With r2SCAN meta-GGA, we obtain for the (10-13) surface of ScTiN2 (P63/mmc) a surface energy of 2.15 J/m2. With r2SCAN+rVV10, we obtain for CsSc9Hf5S24 (P2/m) a volume of 25.8 Å³/atom. Calculations on O₃VZn(110) surface (P-1) with r2SCAN meta-GGA yield a surface energy of 0.79 J/m2. Calculations on GaIn₅Rh₃Te (Fmm2) with r2SCAN meta-GGA yield a density of 8.82 g/cm³, an energy above competing phases of 88 meV/atom, a cohesive energy of 3.76 eV/atom and a states at Fermi level of 0.27 per eV per atom. With r2SCAN+U, we obtain for NiAl2O4 (Imma) a bulk modulus of 226 GPa. Calculations on La₂Pb₅Sn₃ (P4/mmm) with r2SCAN meta-GGA yield a bulk modulus of 50 GPa. Calculations on Ca23SnW7PoO48 (P-1) with r2SCAN meta-GGA yield a net moment of 0.00 μB/atom. Calculations on Br₂Ge₃I₄ (Fdd2) with HSE06 hybrid DFT yield a computed least direct gap of 2.88 eV.